Simulation summary

GGA-PBE predicts that Mn₉Co₈B₂ in Cmmm, No. 65 has a calculated density of 7.89 g cm⁻³, an energy relative to competing phases of 45 meV/atom, a cohesive energy per atom of 4.71 eV atom⁻¹ and a density of states at the Fermi energy of 0.81 per eV per atom.
HSE06 predicts that SrCrF₄ in I4/mcm, No. 140 has a calculated bandgap of 4.30 eV.
r2SCAN+rVV10 gives Tl₃MnBr₅ in C2/c, No. 15 a ΔHf of -1.01 eV atom⁻¹.
r2SCAN+rVV10 gives Rb₂MgSb₄O₁₂ in P3̄1m, No. 162 a shear elastic modulus of 20 GPa and a Young's modulus of 53 GPa.